Computed values

* YScO4 (space group No. 8), (010) face, 5.3 Å thick layer: r2SCAN meta-GGA electron affinity 1.29 eV